DFT results

crystal  space group  case  theory  density of states within about 0.2 eV of the Fermi level [states/eV per atom]  spin polarisation near the Fermi level [%]  largest spin moment on one atom [μB]
Ti4CoZn3  P4/mmm  (110) surface, 8.5 Å film  DFT-PBEsol  0.941  3.54  0.855